Simulation summary

At the hybrid DFT (HSE06) level, BaLa₂Se₄ in Fd-3m shows a theoretical smallest direct gap of 3.266 eV.
At the DFT (r2SCAN) level, Al₅P₂As₂Sb in Imm2 (P = 4 GPa) shows a lowest optical phonon at the zone centre (negative if imaginary) of 61.46 cm⁻¹, a mean lattice thermal conductivity at 300 K of 33.17 W/(m K) and a mean lattice thermal conductivity at 300 K with a single isotope of each element of 33.45 W/(m K).
According to optB86b-vdW, MoTaW₄ in Cmmm has a formation energy of -0.1 eV per atom.
At the DFT (r2SCAN) level, Ba₂MgAs₂ in Cmc2₁ shows a static dielectric constant of 16.
At the DFT-PBEsol level, Ti₂CoRuPt₂Al₂ in C222 shows a formation energy of -0.8 eV per atom.
According to DFT (LDA), Ca₂OsO₆ in P-3 has a volume of 11 Å³ per atom.
At the DFT (r2SCAN) level, In₃BAl₂Sb₆ in Pmm2 (remark: without LO-TO splitting) shows a highest zone-center phonon of 507 cm⁻¹.
At the DFT (r2SCAN) level, BaMgBiF in P4/nmm (under biaxial strain of -1% in the (001) plane) shows an energy relative to the unstrained cell of 1.182 meV/atom and a mean in-plane stress, positive in tension of -0.711 GPa.